Simulation summary

Formula & Space group & Method & Formation enthalpy [eV/atom] & experiment \\
\hline
TiNb$_3$V$_8$B$_8$C$_4$ & Cmmm, #65 & DFT (r2SCAN) & -0.8 & - \\
Zr$_4$Zn$_2$O & C2/m, #12 & DFT (r2SCAN) & -1.0 & - \\
VW$_3$B$_2$ & Cm, #8 & DFT (r2SCAN) & -0.4 & - \\
BeZn2P2 & I-42d & DFT (r2SCAN) & -0.2 & - \\
TiTa$_3$V$_3$Cr$_5$ & Pm, #6 & DFT (r2SCAN) & -0.1 & - \\
WC-type zirconium monotelluride & - & DFT (r2SCAN) & -1.0 & - \\
Hf$_3$N$_2$ & R$\bar{3}$c, #167 & r2SCAN+rVV10 & -1.6 & - \\
ScZrTiOs$_3$ & Amm2, #38 & DFT (r2SCAN) & -0.6 & - \\
V5CoSi2 & P-4m2 & DFT (r2SCAN) & -0.5 & - \\
NbW9 & P2/m & DFT (r2SCAN) & 0.0 & - \\
In$_4$BrF$_3$ & P1, #1 & r2SCAN+rVV10 & -1.5 & - \\
Cd2GeON2 & Cc & DFT (r2SCAN) & -0.5 & - \\
Sc2B2O & R-3m & DFT (r2SCAN) & -1.9 & - \\
Y3MgOs2Ir2 & P4/mmm & DFT (r2SCAN) & -0.3 & - \\
Ti3P & P42/n & DFT (r2SCAN) & -0.9 & - \\
corundum (aluminum(III) oxide) & - & DFT (r2SCAN) & -3.3 & formation enthalpy = -1675.7 kJ/mol, or -3.4735 eV/atom (corundum, single crystal, 298.15 K, combustion calorimetry) \\
Ta$_2$SiC & P6$_3$/mmc, #194 & DFT (r2SCAN) & -0.6 & - \\
MnFeCoPt & F$\bar{4}$3m, #216 & DFT (r2SCAN) & -0.3 & - \\
calcium magnesium nitride (CaMg$_2$N$_2$) & P$\bar{3}$m1, #164 & DFT (r2SCAN) & -1.0 & - \\
Sc$_4$Ta$_2$W$_2$Co$_{11}$ & R$\bar{3}$m, #166 & DFT (r2SCAN) & -0.2 & - \\
TiSi & Cmcm & DFT (r2SCAN) & -0.8 & TiSi (orthorhombic, Pnma): formation enthalpy = -39.2 kcal/mol \\
LaPt$_3$ & Pm$\bar{3}$m, #221 & DFT (r2SCAN) & -0.9 & - \\
CdIn$_5$Sn$_2$O$_{12}$ & R3, #146 & DFT (r2SCAN) & -1.7 & - \\
Ba$_{11}$SnO$_{12}$ & Cm, #8 & DFT (PBEsol) & -2.5 & - \\
LaRuSiF & P4/nmm & DFT (r2SCAN) & -2.1 & - \\
ZrTiSi & Fmmm, #69 & DFT (r2SCAN) & -0.7 & - \\
YGa3 & P63/mmc & DFT (r2SCAN) & -0.6 & - \\
Zn4BeSi2O8(O2) & C2221 & DFT (r2SCAN) & -2.1 & - \\
Hf$_3$Ta$_2$C$_4$ & P$\bar{3}$m1, #164 & DFT (r2SCAN) & -1.0 & - \\
ScCoNi$_2$Be$_2$ & Cmmm, #65 & DFT (r2SCAN) & -0.4 & - \\
PbCd$_7$Te$_8$ & F$\bar{4}$3m, #216 & r2SCAN+rVV10 & -0.5 & - \\
Hf$_6$NiGaSb & P$\bar{6}$, #174 & DFT (r2SCAN) & -0.5 & - \\